{"formula": "TaV3Mn4", "sg": "Pmmm", "xc": "r2SCAN", "absorption of a small sphere in water (400 to 700 nm) [μm²/μm³]": 10, "absorption of a small sphere in water (700 to 1350 nm) [μm²/μm³]": 6.1}
{"formula": "Y₃IrPdAgIn₃", "sg": "P6̄, hexagonal", "xc": "r2SCAN", "field gradient Vzz (Ag) [×10²¹ V/m²]": 4.31, "field gradient's asymmetry (Ag)": 0.00, "field gradient Vzz (In) [×10²¹ V/m²]": -10.4, "field gradient's asymmetry (In)": 0.38, "quadrupole coupling size (In) [MHz]": 194, "highest NQR line (In) [MHz]": 32.0}
{"formula": "Na3Y3MoO8", "sg": "C2/m", "xc": "HSE06", "computed band gap [eV]": 1.85}
{"formula": "Zr4AlSi", "sg": "P4/mcc", "xc": "r2SCAN", "reflectance (450 nm) [%]": 48, "reflectance (550 nm) [%]": 53, "reflectance (633 nm) [%]": 52, "reflectance (650 nm) [%]": 52}
{"formula": "Ta₅VFe₄", "sg": "P4/mmm, tetragonal", "xc": "r2SCAN", "computed band gap with spin-orbit coupling [eV]": 0.00}
{"formula": "V₆CrRu", "sg": "Cmmm, orthorhombic", "xc": "r2SCAN", "volume [Å³/atom]": 12.9}
{"formula": "BaAu₃Al", "sg": "Immm, orthorhombic", "xc": "r2SCAN", "mean interband ε2 from 800 to 2500 nm": 33}
{"formula": "Tl₃Cr₂PaSe₆", "sg": "C2/m, monoclinic", "xc": "r²SCAN+rVV10", "nearest neighbours (Cr–Se) [Å]": 2.63, "nearest neighbours (Pa–Se) [Å]": 2.79, "nearest neighbours (Tl–Se) [Å]": 3.24}
{"formula": "Sr₂NiSi₂", "sg": "C2/m, monoclinic", "xc": "r2SCAN", "mean Bader basin volume (Sr) [Å³]": 20.6, "mean Bader basin volume (Ni) [Å³]": 19.5, "mean Bader basin volume (Si) [Å³]": 28.0}
{"formula": "CrRu₂Ir₅", "sg": "Fmm2, orthorhombic", "xc": "r2SCAN", "log moment slope with log volume": 2.51, "hydrostatic bulk modulus [GPa]": 328}
{"formula": "Ba₂Pd₃P", "sg": "Pmm2, orthorhombic", "xc": "r2SCAN", "states at the Fermi level [per eV per atom]": 0.44}
{"formula": "MnAu₄Ga", "sg": "P1̄, triclinic", "xc": "r2SCAN", "sizes of spin moments (with spin-orbit coupling, Mn) [μB]": 4.21}